Simulation summary

[r2SCAN on r2SCAN+rVV10 geometries] bare Pt(111), surface Pt atom (bonded to 9 Pt, and to Cl of the adsorbate; level with the adsorbate-free surface's top heavy atom) beside reacted SiHCl3 (split into Cl3Si (on Pt) and H (on Pt)), coverage 0.94 per nm² (remark: other products may be lower): initial-state Bader charge of Pt (no core hole) = 0.03 e, Bader charge of Pt with the core hole (hole charge included) = 0.08 e